Calculated properties

## MoO2 (001) (P42/mnm) on top of V2C (110) (Pbcn), lattice match 2
r2SCAN+rVV10 results
work of separation: 4.53 J/m²
shortest distance across: 1.85 Å
contact potential: 0.522 eV

## a-SiO2/(B,Mo)O_x/a-HfO2 (B:Mo = 50:50 in the interlayer)
r2SCAN results
remark: a learned potential made the glass
threshold shift: -0.224 V
added thickness: 3.35 Å
energy per cation from its crystalline oxide: -0.076 eV

## WN (10-10) (P-6m2) contact to MgSe (100) (Fm-3m)
r2SCAN+rVV10 with HSE06 band edges results
remark: this method failed a lab check: a barrier's change between two metals on one substrate
electron barrier: 2.07 eV
hole barrier: 0.464 eV

## LaTe (100) (Fm-3m) on top of MoSe2 (0001) (P63/mmc)
r2SCAN+rVV10 results
shortest distance across: 3.05 Å
interface dipole: -1.51 eV

## V (111) (Im-3m) on top of InGaZnO4 (11-20) (R3m)
r2SCAN+rVV10 results
shortest distance across: 1.85 Å
interface dipole: -0.188 eV

## NiSi (011) (Pnma) contact to V2O5 (001) (P21/m)
r2SCAN+rVV10 with HSE06 band edges results
remark: this method failed a lab check: a barrier's change between two metals on one substrate
electron barrier: 0.308 eV
hole barrier: 2.53 eV

## Ba2MgWO6 (110) (Fm-3m) on top of InP (110) (F-43m)
r2SCAN+rVV10 results
work of separation: 0.696 J/m²
shortest distance across: 2.16 Å
interface dipole: -0.980 eV

## Ge0.9375Si0.0625/Ge0.40625Si0.59375 interface (substrate: Si(001))
HSE06 with spin–orbit coupling results
electron barrier from the first layer into the second: -0.224 eV
hole barrier from the first layer into the second: 0.557 eV
calculated first layer's gap: 0.498 eV
calculated second layer's gap: 0.831 eV

## YScO3 (001) (Pnma) on top of NaMgF3 (001) (Pnma), lattice match 2
r2SCAN+rVV10 results
work of separation: 2.03 J/m²
shortest distance across: 1.99 Å
interface dipole: 0.164 eV

## P63/mmc Re(0001) on F-43m CdS(111)A
r2SCAN+rVV10 with HSE06 band edges results
remark: this method failed a lab check: a barrier's change between two metals on one substrate
electron barrier: 0.821 eV
hole barrier: 1.29 eV

## V3Sn (110) (Pm-3n) on top of TiS3 (001) (P21/m)
r2SCAN+rVV10 results
remark: this method failed a lab check: work of separation
work of separation: 4.63 J/m²

## TeO2 (100) (P41212) on top of ScTaO4 (010) (P2/c)
r2SCAN+rVV10 results
work of separation: 0.564 J/m²
shortest distance across: 2.13 Å
interface dipole: -0.428 eV

## LaAlO3/SrGeO3 interface (substrate: LSAT(001))
a dielectric-dependent hybrid with spin–orbit coupling results
hole barrier from the first layer into the second: 0.0871 eV
calculated first layer's gap: 5.45 eV
calculated second layer's gap: 2.34 eV

## C49 hafnium disilicide in No. 63
r2SCAN results
energy of formation: -0.6 eV per atom

## Cmcm V2B3(010) on P63/mmc Os(10-10)
r2SCAN+rVV10 results
work of separation: 5.80 J/m²
shortest distance across: 2.26 Å
contact potential: -1.01 eV

## CaMg2As2 (0001) (P-3m1) on top of Xe (111) (Fm-3m)
r2SCAN+rVV10 results
work of separation: 0.171 J/m²
shortest distance across: 3.35 Å
interface dipole: 0.872 eV